Simulation summary

the gas-phase dissociative electron attachment e⁻ + Mo(OAc)2 → Mo(OAc) + OAc⁻; B2GP-PLYP-D3(BJ)//ωB97X-D3(BJ) (remark: not checked against measurements); thermodynamic energy threshold E_thr at 0 K 2.37 eV